Si7C (No. 156), under uniaxial strain of +1.6% in the [11-20] direction, other dimensions fixed | Tersoff (force field) | E_strained − E_unstrained 2.264 meV per atom | stress along the uniaxial loading direction (positive for tension) 2.574 GPa
delafossite-type CuTaN2, (0001)-plane biaxial strain: +2.4% | r2SCAN | E_strained − E_unstrained 17.39 meV per atom | direction-averaged in-plane stress σ_ip (positive for tension) 9.221 GPa
Sb4S3SeTe2, nanosheet, +4% uniaxial strain along the shortest lattice vector | PBEsol | E_strained − E_unstrained 8.700 meV per atom | in-plane uniaxial stress (+ tensile, − compressive) 2.448 N/m
Hf5Zr3N8 (Cm), -3% uniaxial strain along [010] | PBEsol (remark: doubtful) | E_strained − E_unstrained 12.61 meV per atom
CaSnO2, sheet, +0.8% biaxial strain in its plane | PET-OMat-S+D3(BJ) (machine-learned potential) | E_strained − E_unstrained 0.798 meV per atom | mean in-plane stress (σ_xx + σ_yy)/2 (negative in compression) 0.399 N/m
Li3PO4 (No. 62), (001)-plane biaxial strain: -2% | PBEsol | E_strained − E_unstrained 4.694 meV per atom | direction-averaged in-plane stress σ_ip (positive for tension) -3.484 GPa
In4PAsSb2 (No. 160), (0001)-plane biaxial strain: -1.5% | PBE | E_strained − E_unstrained 4.224 meV per atom | direction-averaged in-plane stress σ_ip (positive for tension) -1.429 GPa
RbC8 (Fddd), -0.75% uniaxial strain along [010] | PET-OMAD-S (machine-learned potential) | E_strained − E_unstrained 1.428 meV per atom | stress along the uniaxial loading direction (positive for tension) -4.497 GPa
PbSn4Se5 (I4/mmm), +1.5% uniaxial strain along [100] | PBEsol | E_strained − E_unstrained 1.042 meV per atom | stress along the uniaxial loading direction (positive for tension) 0.735 GPa
Ti3VO8 (No. 12), uniaxial [010] strain of +3% | SevenNet-0 (machine-learned potential) | E_strained − E_unstrained 5.968 meV per atom | stress along the uniaxial loading direction (positive for tension) 6.293 GPa
Hf3Ni2Si3 (No. 63), under biaxial strain of -3% in the (001) plane, other dimensions fixed | PET-OMat-S (machine-learned potential) | E_strained − E_unstrained 35.98 meV per atom | direction-averaged in-plane stress σ_ip (positive for tension) -13.53 GPa
BaPbSn2O6 (No. 123), under uniaxial strain of +1% in the [001] direction, other dimensions fixed | SevenNet-0 (machine-learned potential) | E_strained − E_unstrained 1.126 meV per atom | stress along the uniaxial loading direction (positive for tension) 2.471 GPa